Task: estimate the PBEsol+DMFT result for hexagonal S$_{8}$V$_{3}$W (space group P$\bar{6}$m2).
Answer: largest long-lived d-shell local moment in the paramagnetic state 0.468 μB, largest equal-time local magnetic moment of any d shell 1.809 μB and quasiparticle mass renormalization 1.471

Experimentally, unstrained BeO (bromellite, P63mc) has a highest zone-centre phonon of 1097 cm⁻¹ (Raman).
Task: estimate the GGA-PBEsol result for BeO (space group P42/mnm) (+1.5% uniaxial strain along [100]) (remark: without LO-TO splitting).
Answer: highest optical phonon frequency at Γ 965 cm-1

Q: What does GGA-PBEsol give for tetragonal Al$_{2}$TiZr (space group P4mm)?
A: The ρ × λ (directional average) is 11.75 10⁻¹⁶ Ω m², the basal-plane resistivity scaling figure of merit (ρ$_{0λ}$) is 9.667 10⁻¹⁶ Ω m², the ρλ product along [001] is 20.68 10⁻¹⁶ Ω m², the Poisson's ratio from the Hill-averaged bulk and shear moduli is 0.343, the aggregate compressional wave velocity V$_{P}$ is 5.825 km/s and the transverse sound velocity v$_{t}$ of the polycrystalline aggregate is 2.846 km/s.

Q: What does LDA give for CIN (space group R3m) (at 3 GPa)?
A: The calculated min. direct gap is 3.429 eV.

Task: estimate the WC result for cubic In$_{2}$NiRh (space group Fm$\bar{3}$m).
Answer: DOS near E$_{F}$ (about ±0.2 eV) 0.639 states/eV per atom and ⟨v$_{F}$⟩ 5.350 10⁵ m/s

Task: estimate the r²SCAN result for tetragonal Al$_{2}$CuSbSe$_{2}$ (space group I$\bar{4}$m2).
Answer: formation energy per atom -0.52 eV per atom

Task: estimate the GGA-PBEsol result for trigonal O$_{6}$Sc$_{2}$SrTi (space group P$\bar{3}$m1).
Answer: formation energy per atom -3.11 eV per atom

Q: What does r²SCAN give for rhombohedral MoV$_{6}$ (space group R$\bar{3}$) (-1.5% (0001) biaxial strain)?
A: The lowest zone-center optical phonon frequency (negative if imaginary) is 149.3 cm-1.

Task: estimate the optB88-vdW result for orthorhombic MoPt$_{2}$ (space group Immm) (remark: without LO-TO splitting).
Answer: highest optical phonon frequency at Γ 177 cm-1

Task: estimate the r²SCAN result for monoclinic Br$_{3}$HgITi$_{2}$ (space group Cm).
Answer: cell volume per atom 30.3 Å³/atom

Task: estimate the LDA result for Cs4TlI4Cl (space group I4) (+1.6% uniaxial strain along [100]).
Answer: calculated min. direct gap 3.558 eV

In experiments on BaSiO3 (P212121), the density is 4.4 g/cm³ (given as specific gravity).
Task: estimate the r²SCAN result for BaSiO3 (space group R-3m).
Answer: a 5.552 Å, c-axis length 19.97 Å, crystallographic density D$_{x}$ 5.985 g/cc, average nearest-neighbor distance 2.008 Å, shortest Si–X distance (X in the first shell) 1.789 Å and maximum distance from Si to its first-shell neighbors 1.859 Å